Computed values

LiNbWO6 [R3] by r2SCAN meta-GGA => D_calc 6.01 g/cm3, energy relative to competing phases 12 meV atom⁻¹, cohesion energy 6.24 eV atom⁻¹